DFT results

According to LAK on r²SCAN geometries, an In atom (with a share of the trapped electrons; neighbours O at 2.16, 2.16, 2.21 and 2.28 Å; nearest metal In at 3.07 Å; 2.03 Å from the defect) at an O vacancy (charge 0; the missing O was bonded to 3 In and 1 Ga; nearest metals In at 1.8 Å, In at 2.0 Å, In at 2.2 Å, Ga at 2.4 Å and Ga at 3.3 Å) in amorphous InGaZnO4 (remark: such values missed their lab check, which had only other elements; a learned potential made the glass; the sign means little, as η is near 1) has an indium-115 quadrupolar coupling C_Q of 219 MHz and an asymmetry η_Q of the quadrupole coupling tensor of 0.95. At the LAK on r²SCAN geometries level, an In atom (bonded to 5 O; 3.76 Å from the defect) at an O vacancy holding one H (charge -1; as H on metal; the missing O was bonded to 2 In and 2 Zn; nearest metals Zn at 2.0 Å, Zn at 2.1 Å, In at 2.1 Å, In at 2.3 Å and In at 3.7 Å) in amorphous In-Ga-Zn-O (In:Ga:Zn = 5:1:6) (remark: such values missed their lab check, which had only other elements; a learned potential made the glass; metals trap two of the electrons, and in HSE06 such forms are almost never as stable as charge +1; includes a lasting rearrangement of the glass) shows an indium-115 quadrupolar coupling C_Q of -232 MHz. At the r²SCAN level, an In atom (bonded to 6 O; 3.26 Å from the defect) at interstitial H (charge -1; as H on metal; nearest metals In at 1.8 Å, In at 2.0 Å, In at 2.8 Å, In at 3.2 Å and In at 3.3 Å) in amorphous In2O3 (remark: such values missed their lab check, which had only other elements; a learned potential made the glass; usually not the lowest form at this charge) shows an indium-115 quadrupolar coupling C_Q of 201 MHz and an asymmetry η_Q of the quadrupole coupling tensor of 0.28. At the r²SCAN level, an In atom (bonded to 6 O at 2.13 to 2.23 Å) in In-Ga-O in the amorphous phase (In:Ga at. ratio 3:1) (defect-free quenched configuration #2) (remark: such values missed their lab check, which had only other elements; a learned potential made the glass; the sign means little, as η is near 1) shows an indium-115 quadrupolar coupling C_Q of -73 MHz and an asymmetry η_Q of the quadrupole coupling tensor of 0.93. According to LAK on r²SCAN geometries, an In atom (bonded to 6 O; to 5 O without the defect; 2.74 Å from the defect) at interstitial H (charge -1; as a hydroxyl; nearest metals In at 2.7 Å, In at 2.7 Å, In at 3.0 Å, In at 3.3 Å and In at 3.5 Å) in amorphous In-Ga-Zn-O (In:Ga:Zn = 3:1:1) (remark: such values missed their lab check, which had only other elements; a learned potential made the glass; it may ionize in a larger cell; metals trap two of the electrons, and in HSE06 such forms are almost never as stable as charge +1) has an indium-115 quadrupolar coupling C_Q of 307 MHz. According to r²SCAN, an In atom (bonded to 5 O at 2.09 to 2.27 Å) in amorphous In-Ga-Zn-O (In:Ga:Zn = 2:1:2) (defect-free quenched configuration #1) (remark: such values missed their lab check, which had only other elements; a learned potential made the glass) has an indium-115 quadrupolar coupling C_Q of 297 MHz and an asymmetry η_Q of the quadrupole coupling tensor of 0.28. At the LAK on r²SCAN geometries level, an In atom (with a share of the trapped electrons; neighbours O at 2.18, 2.20, 2.28 and 2.43 Å; nearest metal Zn at 2.93 Å; 1.95 Å from the defect) at an O vacancy (charge 0; the missing O was bonded to 1 In and 3 Zn; nearest metals In at 1.9 Å, Zn at 2.0 Å, Zn at 2.5 Å, Zn at 2.6 Å and Zn at 3.3 Å) in amorphous In-Zn oxide (In:Zn = 1:2) (remark: such values missed their lab check, which had only other elements; a learned potential made the glass; the structure isn't a minimum in HSE06; includes a lasting rearrangement of the glass) shows an indium-115 quadrupolar coupling C_Q of -271 MHz and an asymmetry η_Q of the quadrupole coupling tensor of 0.74. According to HSE06 on r²SCAN geometries, an In atom (bonded to 5 O; to 6 O without the defect; 3.49 Å from the defect) at an O vacancy holding two H (charge 0; as two H on metals; the missing O was bonded to 1 In, 1 Ga and 2 Zn; nearest metals Zn at 1.9 Å, Ga at 1.9 Å, Zn at 2.2 Å, In at 2.8 Å and Ga at 3.4 Å) in amorphous In-Ga-Zn-O (In:Ga:Zn = 3:1:2) (remark: such values missed their lab check, which had only other elements; a learned potential made the glass) has an indium-115 quadrupolar coupling C_Q of 336 MHz. At the r²SCAN level, an In atom (bonded to 6 O at 2.08 to 2.42 Å) in In-Ga-O in the amorphous phase (In:Ga at. ratio 1:1) (defect-free quenched configuration #4) (remark: such values missed their lab check, which had only other elements; a learned potential made the glass) shows an indium-115 quadrupolar coupling C_Q of -269 MHz and an asymmetry η_Q of the quadrupole coupling tensor of 0.15. At the LAK on r²SCAN geometries level, an In atom (bonded to 4 O; to 5 O without the defect; 2.61 Å from the defect) at interstitial H (charge +1; as a hydroxyl; nearest metals Zn at 2.5 Å, In at 2.5 Å, In at 2.6 Å, Ga at 2.7 Å and In at 3.1 Å) in amorphous In-Ga-Zn oxide (In:Ga:Zn = 2:1:1) (remark: such values missed their lab check, which had only other elements; a learned potential made the glass) shows an indium-115 quadrupolar coupling C_Q of 230 MHz. According to r²SCAN, an In atom (bonded to 5 O; 3.72 Å from the defect) at an O vacancy holding one H (charge +1; as H on metal; the missing O was bonded to 4 In; nearest metals In at 2.0 Å, In at 2.3 Å, In at 2.6 Å, In at 2.6 Å and In at 3.5 Å) in amorphous In-Ga-Zn-O (In:Ga:Zn = 4:1:1) (remark: such values missed their lab check, which had only other elements; a learned potential made the glass) has an indium-115 quadrupolar coupling C_Q of -86 MHz and an asymmetry η_Q of the quadrupole coupling tensor of 0.59.